Calculated properties

Na$_{4}$CuO$_{3}$ (space group Cc, no. 9) by r2SCAN+U => bulk elastic modulus 52 GPa
Mg$_{2}$HgS$_{3}$ (space group Fdd2, no. 43) by DFT-r2SCAN => phonon thermal conductivity κ$_{ph}$ in the direction where it is highest, from the Boltzmann equation with r2SCAN at room temperature 1.79 W/m-K
Zr$_{6}$ON$_{2}$(112) surface (space group Pnnm, no. 58) by DFT-r2SCAN => work function φ 3.4 eV
SrAu$_{2}$Ga$_{2}$ (space group P4/nmm, no. 129) by DFT-r2SCAN => average volume per atom 21 Å3/atom
Zn$_{2}$PI (space group Pna2$_{1}$, no. 33) by DFT-r2SCAN => average volume per atom 26 Å3/atom
TiO (space group Fm-3m) by DFT-PBEsol => magnetic moment per atom 0.0 μB per atom
Sc$_{6}$FeTe$_{2}$ (space group P$\bar{6}$2m, no. 189) by r2SCAN, with independent particles => k$_{film}$(365 nm) 1.95, n (film, λ = 365 nm) 2.36
Ba$_{2}$Sn$_{3}$O$_{8}$ (space group C2/m, no. 12) by r2SCAN0 => ΔE$_{f}$ -2.3 eV/atom
yttrium chromate(VI) (space group Fddd, no. 70) by r2SCAN+U => volumetric mass density 3.69 g cm⁻³, formation energy with respect to competing phases 13 meV per atom
Tl$_{2}$GeS$_{3}$ (space group P$\bar{1}$, no. 2) by DFT-HSE06 => magnetic moment per atom 0.0 μB per atom
NaCuSn$_{2}$ (space group Cmcm, no. 63) by Ziman's formula (on r2SCAN's electron-phonon coupling, with PBEsol's spin-orbit correction) => phonon-limited TCR at room temperature (r2SCAN, including any SOC correction) 0.343 % per K
ordered Mg$_{0.5}$Cd$_{0.5}$Te (space group P$\bar{4}$m2, no. 115) by derived from AMSET without the carriers' screening of phonons (r2SCAN's bands fitted to HSE06's, with spin-orbit coupling), and from the phonons' Boltzmann equation (r2SCAN+rVV10) => peak n-type ZT at 900 K with the lattice thermal conductivity scaled from 300 K 0.274
Mn$_{5}$O$_{8}$ (space group C2/m, no. 12), temperature: 780 by Boltzmann equation in the hybrid HSE06 => avg. phonon linewidth/frequency (780 K, BTE, HSE06) 3.30 %, κ$_{C}$/(κ$_{P}$ + κ$_{C}$) at 780 K (phonon BTE, HSE06) 13.26 %
HfMoP (space group P4/nmm) by DFT-r2SCAN => ΔE$_{f}$ -0.7 eV/atom
MgZr$_{5}$In$_{3}$(0001) surface (space group P6$_{3}$/mcm, no. 193) by DFT-r2SCAN => E$_{surf}$ 1.6 J/m²
MgSn$_{2}$As$_{2}$ (space group R$\bar{3}$m, no. 166) by r2SCAN+rVV10, from the Fermi surface => average Drude plasma frequency 3.71 eV
Hf$_{3}$ZrO (space group C2/c, no. 15) by DFT-r2SCAN => bulk elastic modulus 140 GPa
Nb$_{2}$Mn$_{3}$Al(21$\bar{3}$0) surface (space group P6$_{3}$/mmc, no. 194) by DFT-r2SCAN => E$_{surf}$ 2.3 J/m²
Sc$_{2}$SbTe (space group P6$_{3}$/mmc, no. 194), gap: HSE06 by Meep, on r2SCAN => reticle-induced offset in best focus between two pitches 7.0 nm, photomask dense-line image contrast 95.3 %
TiTcSn$_{4}$(110) surface (space group I4/mcm, no. 140) by DFT-r2SCAN => E$_{surf}$ 1.1 J/m²
In$_{4}$SnS$_{4}$ (space group Pa$\bar{3}$, no. 205) by DFT-r2SCAN => shear elastic modulus 18 GPa, Young's modulus E 44 GPa
Hf$_{2}$TiO$_{6}$ (space group Pbcn, no. 60), gap: G0W0 by G0W0@r2SCAN => theoretical lowest direct QP bandgap (G0W0, before subtracting the exciton binding energy) 5.51 eV
Ti$_{3}$O$_{3}$N$_{2}$ (space group Cmcm, no. 63) by r2SCAN+U => volumetric mass density 3.96 g cm⁻³, formation energy with respect to competing phases -5 meV per atom
ordered Ga$_{0.5}$Al$_{0.5}$As (space group P$\bar{4}$m2, no. 115), temperature: 300 by Boltzmann equation in PET-MAD, on a structure that the potential relaxed and DFT didn't => relative coherence contribution to the lattice thermal conductivity at room temperature (BTE, machine-learned potential) 0.00 %, relative contribution of four-phonon processes to the scattering of heat-carrying modes at room temperature, from the Boltzmann transport equation with a machine-learned potential 11.0 %, mean free path above which phonons carry half of the heat at room temperature (Boltzmann transport, machine-learned potential) 219.7 nm, lattice thermal conductivity κ$_{a}$ at room temperature (Boltzmann transport, ML potential) 41.53 W/m-K, κ$_{lat}$ along the b axis at room temperature from the phonon Boltzmann equation with a machine-learned potential 41.53 W/m-K, phonon thermal conductivity along the c axis at room temperature from the BTE with an ML potential 36.74 W/m-K [observed: Ga0.5Al0.5As (alloy, F-43m): thermal conductivity = 11 W/(m K) (alloy)]